Task: estimate the PET-OMat-S+D3(BJ) (machine-learned potential) result for SnAg2BaS2Se2 (C2, no. 5) (remark: without LO-TO splitting).
Answer: top zone-centre optical mode 328 cm⁻¹